First-principles data

FeAlSi (I4mm)
functional: TM
DOS within ~0.4 eV of EF: 0.207 states/eV per atom
spin polarization near the Fermi level: 56.40 %
maximum atom-resolved spin moment: 1.096 μB

TaMoN (P4/nmm), Se-on-N substitution, with 25% selenium
functional: LDA
DOS within ~0.4 eV of EF: 0.344 states/eV per atom

YPt₂Cu (P4/mmm), neutral Pt vacancy, supercell size: 32 atoms
functional: r2SCAN
remark: doubtful
DOS within ~0.4 eV of EF: 0.212 states/eV per atom

TiPtGa (P6₃/mmc), Zr-on-Ti substitution, 1 out of 12
functional: PBEsol
DOS within ~0.4 eV of EF: 0.639 states/eV per atom

ordered Hf₂Sn₀.₅Ge₀.₅ (P4/mcc), Al-on-Ge substitution, with 25% aluminum
functional: PBEsol
DOS within ~0.4 eV of EF: 0.569 states/eV per atom

Y4PSe2S (P2/m), Br substituting for S, 1 in 4
functional: BEEF-vdW
DOS within ~0.4 eV of EF: 0.408 states/eV per atom

IrGe₄ (C2/c)
functional: r2SCAN
DOS within ~0.4 eV of EF: 0.296 states/eV per atom

Mg4In4Sn (I4/mmm), neutral Sn interstitial, 27-atom cell
functional: r2SCAN
DOS within ~0.4 eV of EF: 0.368 states/eV per atom

Sr2MgIn3Al4 (P-4m2), Sn substituting for Al (site 1 of 3), 1 in 16
functional: PBEsol
DOS within ~0.4 eV of EF: 0.293 states/eV per atom

Rh₃S₈ (R3̄)
functional: r2SCAN
DOS within ~0.4 eV of EF: 0.337 states/eV per atom

SnPt₁₁Al₄ (P4/mmm), middle dopant–dopant configuration
functional: PBEsol
DOS within ~0.4 eV of EF: 0.244 states/eV per atom
pair interaction energy E_int (negative values indicate attraction): 0.598 eV

PdS (P3̄m1), As-on-S substitution, (0001)-oriented, in-plane biaxial strain of +2%, 1 of 18 sites doped
functional: PBEsol
DOS within ~0.4 eV of EF: 0.573 states/eV per atom

RhPdCuAl (F4̄3m), neutral antisite Al on the Rh sublattice, supercell size: 32 atoms
functional: PBEsol
DOS within ~0.4 eV of EF: 0.317 states/eV per atom

Mg₂Sc₃Hf (P4/mmm)
functional: LDA
DOS within ~0.4 eV of EF: 1.191 states/eV per atom

TiCu₃Zn₄ (P4/mmm)
functional: HSE06
DOS within ~0.4 eV of EF: 0.394 states/eV per atom

VPt₂Si₃ (P4̄m2)
functional: optPBE-vdW
DOS within ~0.4 eV of EF: 0.615 states/eV per atom
spin polarization near the Fermi level: 54.72 %
maximum atom-resolved spin moment: 0.769 μB